First-principles data

orthorhombic Sc2SbSe [Pnma, no. 62], (001) slab, 20.2-Å-thick slab / r2SCAN-L (remark: doubtful: it includes the strain energy of another functional's geometry) / specific surface energy: 1.3 J/m2
rhombohedral BiLi2NaBr6 [R3, no. 146], neutral Na vacancy (V_{Na}), 40-atom cell, chemical potentials of the pure elements / r2SCAN / formation energy: 4.5 eV
trigonal AlCoFe7Nb3 [P3m1, no. 156], neutral Nb vacancy (V_{Nb}) (next to 12 Fe and 4 Nb), periodic cell with 36 atoms / TASK (remark: not the ground state) / density of states within about 0.4 eV of the Fermi energy: 0.612 states/eV per atom / spin polarization near EF: -7.11 % / total magnetic moment per cell: 47.96 Bohr magnetons / largest single-site spin moment (m_max): 2.701 Bohr magnetons
monoclinic Al4GaB3N8 [Cm, no. 8], neutral Al vacancy (V_{Al}) (site 3 of 4), 48-atom cell, chemical potentials of the pure elements / PET-OMat-S (machine-learned potential) / formation energy: 8.2 eV
trigonal TaHf5C4N2 [P-3m1, no. 164], Na incorporated on the Hf sublattice (Na_{Hf}) (site 3 of 3), 1 out of 15 / HISS / density of states within about 0.4 eV of the Fermi energy: 0.144 states/eV per atom
monoclinic Pt2Rh2Ti3 [C2/m, no. 12], (001) slab, 6.3-Å-thick slab / HSE06 / density of states within about 0.2 eV of the Fermi energy: 0.463 states/eV per atom
monoclinic Zn2IrTi [P21/m, no. 11] / PBEsol / cell volume per atom: 14 Å3/atom
BaAu2InBi [I-4m2] / PET-OMat-S (machine-learned potential) / C44: 17.59 GPa / Poisson's ratio (Hill): 0.356 / longitudinal wave speed cL in a polycrystal: 2.791 km/s / polycrystalline shear wave velocity: 1.321 km/s / Debye temperature from elastic wave velocities: 144.4 K
WAlO4 [C2/m] / HSE06 / heat of formation: -2.5 eV per atom
monoclinic In6P5As [Pm, no. 6], neutral P vacancy (V_{P}) (site 5 of 5), periodic cell with 24 atoms / rSCAN / calculated HOMO-LUMO gap: 0.000 eV
hexagonal RhMnAs [P63mc, no. 186], (11-20) slab, 8.1-Å-thick slab / r2SCAN / magnetic moment per atom: 1.3 Bohr magnetons per atom
trigonal ordered InP0.75As0.25 [P3m1, no. 156], neutral interstitial In (In_{i}), periodic cell with 32 atoms / HSE06 / calculated max. energy gap near EF: 0.399 eV / calculated HOMO-LUMO gap: 0.000 eV
Mg7YZn5 [Cm] / r2SCAN / lattice constant a: 11.04 angstrom / unit cell dimension b: 9.528 angstrom / c: 5.363 angstrom
orthorhombic FrHPo [Amm2, no. 38], (010) slab, 9.4-Å-thick slab / HISS / specific surface energy: 0.2 J/m2
orthorhombic Zn3Au2 [Fdd2, no. 43], (100) slab, 9.2-Å-thick slab / r2SCAN / density of states within about 0.2 eV of the Fermi energy: 0.300 states/eV per atom
tetragonal PbYb [P4/mmm, no. 123], neutral Pb vacancy (V_{Pb}), periodic cell with 32 atoms / r2SCAN (remark: doubtful) / density of states within about 0.4 eV of the Fermi energy: 4.528 states/eV per atom
NaMg2AlS4 [I-42m] / OFR2 / average electron effective mass: 0.28 m_0
rhombohedral Sn3S4Se2 [R3, no. 146] / rVV10 (remark: without LO-TO splitting) / maximum zone-center phonon frequency (no LO-TO splitting): 294 1/cm
cubic Pt3V [Pm-3m, no. 221], Sn incorporated on the Pt sublattice (Sn_{Pt}), 1 out of 24 / r2SCAN+D3(BJ)-ATM (remark: doubtful: it includes the strain energy of another functional's geometry) / substitution energy E_sub: 0.1 eV
trigonal ZnPdSr6 [P-31c, no. 163], Ag incorporated on the Pd sublattice (Ag_{Pd}), 1 out of 4 / r2SCAN / lattice constant a: 7.649 angstrom / c: 14.57 angstrom / average nearest-neighbor distance at the 6-coordinate dopant site: 3.167 angstrom / relative change in volume per atom: 1.042 %
orthorhombic MoP2 [Cmc21, no. 36], (100) slab, 9.4-Å-thick slab / r2SCAN / mean nearest-neighbor separation: 2.260 angstrom / slab thickness between the outermost nuclei: 8.124 angstrom / minimum interatomic distance: 2.170 angstrom
hexagonal AlAgPdY3Mg3 [P-6, no. 174] / SevenNet-0 (machine-learned potential) / cell volume per atom: 23 Å3/atom
hexagonal Co3Mo4 [P6/mmm, no. 191] / r2SCAN / bulk modulus K: 285 GPa
tetragonal CuAgCs2Br6 [I4/mmm, no. 139], (100) slab, 11.1-Å-thick slab / r2SCAN / calculated energy gap: 0.4 eV